DFT results

DFT-r2SCAN predicts that Al$_8$C$_2$S$_5$O$_3$ in No. 1 (remark: doubtful: the cell and its end members may not have kept one structure) has a mixing enthalpy with respect to Cmc21 Al$_4$CO$_4$ and Cmc21 Al$_4$CS$_4$ of 81.30 meV atom⁻¹.